{"formula": "rhombohedral LiScSeTe", "sg": "R3m", "xc": "DFT-PBEsol", "formation energy [eV/atom]": -1.39}
{"formula": "NaAlGeO4", "sg": "I-4", "xc": "DFT-PBEsol", "formation energy [eV/atom]": -2.25}